DFT results

Formula & System & Functional & Remark & Barrier change versus r2SCAN for 10 Å migration from the most stable site [eV] \\
\hline
Li interstitial in a-SiBCN with 8% H & charge state +1, averaged over cells & RPA on r2SCAN's orbitals & not checked against measurements; the glass is a bond-switching model; the guest binds to a flaw of the glass in some cells; from 1 of 3 cells & 0.01 \\
one additional Li atom in a low-density amorphous SiO$_2$ network & charge state +1, averaged over cells & RPA on r2SCAN's orbitals & not checked against measurements; the glass is a bond-switching model; from 1 of 2 cells & 0.03 \\
single interstitial Cu atom in a-La$_2$Si$_2$O$_7$ & charge state +1, averaged over cells & RPA on r2SCAN's orbitals & not checked against measurements; a learned potential made the glass; a lower path may be missing; from 1 of 2 cells & 0.03 \\
single interstitial Cu atom in a-CaMgSi$_2$O$_6$ & charge state +1, averaged over cells & RPA on r2SCAN's orbitals & not checked against measurements; a learned potential made the glass; from 1 of 2 cells & -0.03 \\
single interstitial Cu atom in a-La$_2$Hf$_2$O$_7$ & charge state +1, averaged over cells & RPA on r2SCAN's orbitals & not checked against measurements; a learned potential made the glass; from 1 of 2 cells & 0.04 \\
single interstitial Na atom in a-Y$_2$Si$_2$O$_7$ & charge state +1, averaged over cells & RPA on r2SCAN's orbitals & not checked against measurements; a learned potential made the glass; a lower path may be missing; from 1 of 2 cells & 0.02 \\
single interstitial Li atom in a-La$_2$Si$_2$O$_7$ & charge state +1, averaged over cells & RPA on r2SCAN's orbitals & not checked against measurements; a learned potential made the glass; from 1 of 2 cells & 0.01 \\
an extra K atom in amorphous Al2SiO5 & charge +1, mean over cells & RPA on r2SCAN's orbitals & not checked against measurements; a learned potential made the glass; a lower path may be missing; from 1 of 2 cells & -0.05 \\